Simulation summary

Formula	Symmetry	Method	Result
tetragonal KAg2PS4	No. 121	r2SCAN+rVV10	energy of formation -0.6 eV/atom
MAX-phase Hf2AlC	-	Meep, on r2SCAN	wire-grid extinction ratio at 365 nm 29.6 dB; wire-grid transmittance at 365 nm 65 %